Simulation summary

According to ωB97X-D3(BJ), gaseous MnCl (name: manganese monochloride) has a Mn-Cl distance of 2.239 Å.

At the ωB97X-D3(BJ) level, gaseous MnCl(CO)5⁻ (doublet, anion of: pentacarbonylchloromanganese) shows a Mn-Cl distance of 2.885 Å, a shortest Mn-C distance (center to ligand) of 1.792 Å, a longest Mn-C distance (center to ligand) of 1.851 Å, a smallest C-Mn-C angle of 89 degrees, a largest C-Mn-C angle of 162 degrees and a smallest C-Mn-Cl angle of 81 degrees.

At the ωB97X-D3(BJ) level, gaseous MnCl(CO)2 (name: dicarbonylchloromanganese) shows a Mn-Cl distance of 2.200 Å, a Mn-C distance (center to ligand) of 2.030 Å, a C-Mn-C angle of 97 degrees, a smallest C-Mn-Cl angle of 131 degrees and a largest C-Mn-Cl angle of 132 degrees.